DFT results

When the etch step (*O)2SiF(OH) + HF(g) + NH3(g) → (*O)SiF2(OH) + *OH + NH3(g) (HF breaking the Si-O back bond, with NH3 as the proton's relay) on amorphous SiO2 with 4.1 OH per nm² (at a site where one Si atom starts bonded to F at 1.59, O at 1.59, O at 1.61, O at 1.63 Å, 1.45 nm² cell) is calculated with ωB97M-V//r²SCAN+rVV10 with a CCSD(T) cluster correction (remark: not checked against measurements; a better way to the gas may need less; one patch of a glass that a learned potential made; one site of one small amorphous model; the reference surface relaxed to a lower form; the surface is metastable, as it has a lower form), the desorption energy of the product molecule is 0.71 eV.